one layer of GaS placed on one layer of In<sub>2</sub>Se<sub>3</sub> in its polar α phase (30°-twisted 2×2-on-√3×√3 heterostructure, misfit strain in the polar layer, its octahedral side in contact, its dipole directed away from GaS) was studied in rev-vdW-DF2 (remark: not checked against measurements), where its valence band edge of GaS relative to the vacuum below the polar layer equals -5.303 eV.